At the RPBE ΔSCF on r2SCAN+rVV10 geometries level, a surface W atom (bonded to 10 W, and to 2 Si of the adsorbate; 0.1 Å above the adsorbate-free surface's top heavy atom) beside intact adsorbed Si2H6 on pristine W(110) (at a coverage of 0.88/nm²) (remark: its lab check passed, but had no case like this; partly dissociated, with a bond stretched by over 18%; at best metastable, as a reacted form is lower) shows a W 4f7/2 binding energy (referenced to the Fermi level, calibrated to one measured line) of 31.14 eV and a W 4f7/2 BE shift from the substrate signal of -0.25 eV.